Task: estimate the DFT (PBEsol) result for adsorbed atomic F on the (0001) surface of Ru in P63/mmc (unreconstructed, with the A step (close-packed, with a square microfacet), on the vicinal (01-19) surface with terraces 10.5 Å wide on average, between A and B steps in turn, one F per 8.1 Å of step, with F at the step, in an fcc hollow, bonded to 2 Ru of the terrace and 1 Ru of the step's foot) (remark: not checked against measurements; on a coarse k-mesh; may be a saddle).
Answer: energy above its best site at the step 0.72 eV

Q: What does DFT (PBEsol) give for adsorbed atomic F on the (100) surface of Cu in Fm-3m (unreconstructed, with the step along [011], on the vicinal (9 -1 1) surface with terraces 11.4 Å wide, one F per 7.6 Å of step, with F at the step, bonded to 1 Cu of the step's edge and 2 Cu of the step's foot) (remark: not checked against measurements; on a coarse k-mesh; may be a saddle)?
A: The energy above its best site at the step is 0.53 eV.